Computed values

## adlayer of EtCp on Al-terminated RuAl(100), slab cell with a surface area of 1.61 nm²
RPBE//rev-vdW-DF2 results
remark: not checked against measurements
E_form per adsorbate (mean, 5.6 nm⁻², reference states CH4(g), H2(g)): 9.20 eV

## amorphous InGaZnO4 containing an H_i defect, independent structural model 2 with 168 atoms
HSE06 results
remark: a learned potential made the glass; the activation energy is too high, to judge by measurements
Em (long-range, from the deepest site), q = +1: 1.17 eV